DFT results

| crystal | space group | system | theory | remark | result | measured |
|---|---|---|---|---|---|---|
| tetragonal CsAgBr₂I | I4/mmm | - | DFT (PBEsol) | doubtful | frequency of the lowest Γ-point optical mode (negative values denote imaginary frequencies) -59.03 1/cm | - |
| rhombohedral Mg-Zr-Pt-Zn compound MgZr₂Pt₄Zn | R3̄m | R3̄m ordering, 100% unlike pairs | r²SCAN+SOC | - | DOS near EF (about ±0.4 eV) 0.503 states/eV per atom | - |
| ilmenite-type ZnSiO3 | R-3 | +1.2% uniaxial strain along [0001] | SOGGA | - | strain energy 1.006 meV per atom; uniaxial tensile stress (negative in compression) 3.294 GPa | - |
| monoclinic Co-Ni-Cu compound Co₂NiCu | P2₁/m | +1.5% uniaxial deformation along [100] | PET-OMat-S (machine-learned potential) | - | atomic volume 11.1 Å^3/atom | - |
| TiPd7 | Fm-3m | at 3 GPa | HSE06 hybrid DFT | - | calculated Eg 0.00 eV | - |
| tetragonal ScZrN₂ (scandium zirconium nitride) | P4/mmm | - | DFT (PBEsol) | - | atomic volume 11.5 Å^3/atom | - |
| tetragonal Nb-Pt-Ni compound NbPt₂Ni | I4/mmm | - | r2SCAN meta-GGA | - | C13 203.9 GPa; C33 390.1 GPa; C44 133.1 GPa; νH 0.310; polycrystalline longitudinal sound velocity 5.173 km/s; polycrystalline transverse sound velocity 2.713 km/s | - |
| triclinic C₁₂H₁₁Cl₃CoN₆ | P1̄ | at a pressure of 2 GPa | OFR2 | - | highest spin magnetic moment among all atomic sites 2.459 Bohr magnetons | - |
| BaPbSn2O6 | Pmm2 | -3% biaxial strain in the (010) plane | r2SCAN meta-GGA | - | lattice constant a 3.997 Å; b-axis length 8.398 Å; lattice parameter c 3.996 Å; mass per unit volume 8.393 g cm⁻³; average nearest-neighbor distance ⟨dNN⟩ 2.152 Å; shortest center-to-vertex distance in the Pb coordination polyhedron 2.555 Å | - |
| hexagonal Ba-Ru-Ni compound BaRu₃Ni₂ | P6/mmm | - | DFT (PBEsol) | without LO-TO splitting | top zone-centre optical mode 242 1/cm | - |
| trigonal InGa₃Tl₄Se₈ (indium gallium thallium selenide) | P3m1 | +1% (0001) biaxial strain | r²SCAN0 | - | calculated Eg 0.92 eV | - |
| trigonal Ta₂VSnSe₈ (tantalum vanadium tin selenide) | P3m1 | -3% uniaxial deformation along [112̄0] | r2SCAN meta-GGA | - | total magnetic moment per atom 0.10 Bohr magnetons per atom | - |
| monoclinic Al₅PAs₃Sb | C2 | C2 ordering, 50% unlike pairs | PBEsol+D3(BJ) | - | E_rel (reference: Imm2 ordering, 20% unlike pairs) -3.180 meV per atom | - |
| orthorhombic Cs₂CuMnI₅Cl | Fmm2 | parallel magnetic moments | HSEsol | - | total magnetic moment per atom 0.40 Bohr magnetons per atom | - |
| trigonal Mn₂GeBr₆ | P3̄1c | - | MACE-MPA-0 (machine-learned potential) | doubtful: it includes the strain energy of another functional's geometry | ΔHf -0.89 eV per atom | - |
| perovskite ScVO₃ | - | +1% uniaxial deformation along [010] | DFT (PBEsol) | - | atomic volume 10.0 Å^3/atom | - |
| rhombohedral Mo-Ni compound MoNi₃ | R3̄m | fixed MoPd₃ cell | r2SCAN meta-GGA | - | bulk modulus B 52 GPa | - |
| monoclinic Mn-Co-Pt-Ni compound MnCoPt₂Ni₂ | P2 | - | PET-OMat-S (machine-learned potential) | - | bulk modulus B 191 GPa | - |
| tetragonal Ti-Au-In compound Ti₃AuIn₂ | P4/mmm | -1.5% (001) biaxial strain | optB88-vdW | - | DOS near EF (about ±0.2 eV) 0.966 states/eV per atom | - |
| monoclinic Au-Cu-Sn compound AuCu₃Sn₄ | C2/m | -2.4% (100) biaxial strain | r2SCAN meta-GGA | - | DOS near EF (about ±0.2 eV) 0.304 states/eV per atom; strain energy 13.17 meV per atom; average of the two in-plane principal stresses (tension taken as positive) -4.436 GPa | - |
| L12 Mn₃Ge | Pm3̄m | -0.8% (111) biaxial strain | r2SCAN meta-GGA | - | total magnetic moment per atom 2.34 Bohr magnetons per atom | unstrained Mn3Ge (D0_22, I4/mmm): saturation moment per atom = 0.23 μB (298 K, composition Mn3.4Ge) |
| monoclinic CoNiAlSi₂ (cobalt nickel aluminum silicide) | P2₁/m | - | DFT (PBEsol) | - | atomic volume 12.3 Å^3/atom | - |
| tetragonal Ba-Ir-Sn compound BaIrSn | P4/nmm | - | AM05 | - | DOS near EF (about ±0.2 eV) 0.697 states/eV per atom | - |
| cubic Ti-Rh compound TiRh₇ | Fm3̄m | -2% (110) biaxial strain | r²SCAN+SOC | - | strain energy 20.64 meV per atom; average of the two in-plane principal stresses (tension taken as positive) -12.26 GPa | - |